Within DFT (LDA), CoNiGe2 (Pmn21) (under biaxial strain of +2% in the (001) plane, other dimensions fixed) is found to have a calculated VBM–CBM gap of 0.00 eV.
Within DFT (PBEsol), BaGa2H2 (P-3m1) (under uniaxial strain of -1.5% in the [0001] direction) is found to have a density of electronic states g(E) within roughly 0.2 eV on either side of the Fermi level of 0.051 states/eV per atom, a strain energy per atom of 0.773 meV/atom and a uniaxial stress (tension positive) of -0.737 GPa.
Ni7Au (Fm-3m) was studied in DFT (PBEsol) (remark: without LO-TO splitting), where its highest-frequency Γ mode without LO–TO splitting equals 310 cm⁻¹.
Within DFT (PBE), IrMn (P4/mmm) is found to have a net magnetic moment μ of 0.00 Bohr magnetons per atom.